At the HSE06 on r2SCAN geometries level, a Ga atom (bonded to 5 O; 3.78 Å from the defect) at an O vacancy holding two H (charge 0; as two H on metals; the missing O was bonded to 2 Ga and 1 Zn; nearest metals Ga at 1.9 Å, Zn at 2.1 Å, Ga at 2.5 Å, Ga at 3.1 Å and Zn at 3.4 Å) in am-InGaZnO₄ (remark: such values missed their lab check; a learned potential made the glass) shows a nuclear quadrupole coupling constant C_Q of ⁷¹Ga of 8.8 MHz.
At the HSE06 on r2SCAN geometries level, a Ga atom (neighbours O at 1.78, 1.82 and 1.83 Å; nearest metal Ga at 3.18 Å; 2.06 Å from the defect) at an O vacancy (charge +1; the missing O was bonded to 3 Ga; nearest metals Ga at 1.7 Å, Ga at 2.1 Å, Ga at 2.4 Å, Ga at 3.4 Å and In at 3.6 Å) in amorphous multicomponent oxide with In, Ga and Zn cations in a mole ratio of 1:4:1 (remark: a learned potential made the glass; this form is never the stable one in HSE06) shows a site-projected s spin magnetisation (PAW sphere) of 0.043 electrons, a np↑ − np↓ within the atomic PAW sphere of 0.059 electrons and a d-projected spin population within the atomic PAW sphere of 0.009 electrons.
According to ωB97M-V//ωB97X-D3(BJ) (ωB97X-V for some structures), the ligand redistribution WCl₆(g) + Zn(C₂H₅)₂(g) → W(C₂H₅)Cl₅(g) + Zn(C₂H₅)Cl(g) (remark: not checked against measurements) has a Δ‡H at 298 K (singlet PES, referenced to separated reactants) of 61.0 kJ mol⁻¹.
According to r2SCAN-D4/SMD//B3LYP-D4, Si–O bond hydrolysis of the low-k SiCOH model cluster Si(CH₃)₂(OH)-OSi(OH)₃ in liquid water (3 further explicit waters, in pure water, associative path) (remark: this method missed its lab check) has an activation free energy at 25 °C (largest rise from the reactants or any earlier minimum) of 122.7 kJ mol⁻¹ and a log10 of the Eyring rate constant per bond (s⁻¹) in pure water at 25 °C of -8.7.
According to RPBE//rev-vdW-DF2, CCHCHCHCC* on Mo(111) (remark: the same calculation in rev-vdW-DF2 missed its lab check) has a formation energy relative to CH₄(g) and H₂(g) of 6.78 eV.
At the rev-vdW-DF2//r2SCAN+rVV10 level, the reaction [C4H9O3P]H* + Ru(EtCp)(dmpd) → [C4H9O3P]Ru(EtCp)* + Hdmpd (Ru(EtCp)(dmpd) = (2,4-dimethylpentadienyl)(ethylcyclopentadienyl)ruthenium) at a full inhibitor layer of butylphosphonic acid (bound by BuPO3H2 + OH* → PC4H10O3* + H2O; 3.4 per nm²), less one molecule per cell, on OH-terminated amorphous SiO₂ (4.1 OH nm⁻²) (1.45 nm² cell) (remark: not checked against measurements; one patch of a glass that a learned potential made; the slab has a lower form) shows a reaction energy from the separated reactants to the adsorbed products of -0.94 eV and an overall reaction energy, separated reactants to separated products of 0.84 eV.
At the r2SCAN ΔSCF on r2SCAN+rVV10 geometries level, a C atom (bonded to H, 2 C and Ru, and to Ru of the surface; one of 2 alike) of intact adsorbed Ru(EtCp)2 on clean Ru(0001) (coverage 0.99 per nm²) (remark: its lab check passed, but had no case like this; at best metastable, as a reacted form is lower) shows a C 1s binding energy (referenced to the Fermi level, calibrated to one measured line) of 284.90 eV.
At the optB88-vdW//rev-vdW-DF2 level, AlI₂ adsorbed on Al-terminated RuAl(100) precovered with 20.5 O per nm² (1.07 nm² cell) (remark: the same calculation in rev-vdW-DF2 missed its lab check on clean surfaces; the surface itself rearranges; the layer rearranges into a lower form than its reference; may include a further rebuilding of the surface) shows an E_f [reference phases: Al(s), HI(g), H₂(g)] of -6.17 eV and an E_ads − E_ads(clean surface), positive if weaker of -2.62 eV.
At the PBEsol (partly with r2SCAN force constants) + T-matrix and Boltzmann transport level, P on As's site in zinc-blende InAs (F-43m) (neutral, 1e20 defects/cm³) (remark: the same calculation in r2SCAN missed its lab check; the host's gap nearly or wholly closes in this functional) shows a kL (T = 200 K) of 30.3 W/m·K, a kL (T = 400 K) of 13.1 W/m·K and a kL (T = 600 K) of 7.87 W/m·K.
According to ωB97X-D3(BJ), gaseous NbH5⁻ (doublet, anion of: niobium pentahydride) has a zero-point energy correction of 0.741 eV, an ω_min (harmonic) of 178 cm⁻¹ and a maximum harmonic vibrational wavenumber of 1776 cm⁻¹.
At the r2SCAN+rVV10 level, the reaction Hf(dmae)2* + 2 F* → Hf vacancy + HfF2(dmae)2(g) (dmae = 2-dimethylaminoethoxide) at a top Hf atom (originally bonded to already come out onto the surface, 6.3 Å from its site, and has 6 F) on fluorinated m-HfO₂(1̄11), F areal density 18.3 × 10¹⁴ cm⁻² (in a rebuilt form of the surface, 1.31 nm² cell) (remark: not checked against measurements; includes a rearrangement of the surface; the last uptake includes an O atom's return to its site; the surface has many rebuilt forms, and lower ones may exist; the surface is metastable, as it has a lower form) shows an energy cost of releasing the etch product from the surface into the gas phase of 4.16 eV.
According to r2SCAN-D4//ωB97X-D3(BJ), the gas-phase dissociative electron attachment e⁻ + SiF2(OH) → SiF2⁻ + OH (remark: not checked against measurements) has a 0 K thermochemical limit for the reaction of 3.14 eV.